Compound, Space group, System, Theory, Remark, Result
cubic trimolybdenum silicide (Mo3Si), "Pm-3n, no. 223", "Re solute, Δμi ≤ 0 and vacancy E_f ≥ 0 as the only bounds on the rich limits, no limits from other compounds", RPBE on r2SCAN geometries, the same calculation in r2SCAN missed its lab check, "equilibrium activation energy for diffusion by the Mo vacancy mechanism, relative to its most stable site (Mo-rich limit) 4.69 eV; Si-rich equilibrium activation enthalpy of diffusion via V_Mo, with its most stable site as the zero of energy 4.28 eV"
orthorhombic molybdenum mononitride (MoN), "Pnma, no. 62", "La solute, Δμi ≤ 0 and vacancy E_f ≥ 0 as the only bounds on the rich limits, no limits from other compounds", r²SCAN, "this method missed its lab check; the perfect host can distort, which makes this less sure; this route is in doubt", "equilibrium activation energy for diffusion by the Mo vacancy mechanism, relative to its most stable site (Mo-rich limit) 2.61 eV; N-rich equilibrium activation enthalpy of diffusion via V_Mo, with its most stable site as the zero of energy 1.58 eV"
hexagonal molybdenum monocarbide (MoC), "P-6m2, no. 187", "Au solute, Δμi ≤ 0 and vacancy E_f ≥ 0 as the only bounds on the rich limits, no limits from other compounds", optB86b-vdW on r2SCAN geometries, the same calculation in r2SCAN missed its lab check, "equilibrium activation energy for diffusion by the Mo vacancy mechanism, relative to its most stable site (Mo-rich limit) 8.65 eV; C-rich equilibrium activation enthalpy of diffusion via V_Mo, with its most stable site as the zero of energy 8.20 eV"
tetragonal molybdenum disilicide (MoSi2), "I4/mmm, no. 139", "Zr solute, Δμi ≤ 0 and vacancy E_f ≥ 0 as the only bounds on the rich limits, no limits from other compounds", optB86b-vdW on r2SCAN geometries, the same calculation in r2SCAN missed its lab check; may not be converged with the cell's size; this route is in doubt, "equilibrium activation energy for diffusion by the Mo vacancy mechanism, relative to its most stable site (Mo-rich limit) 9.27 eV; Si-rich equilibrium activation enthalpy of diffusion via V_Mo, with its most stable site as the zero of energy 7.89 eV"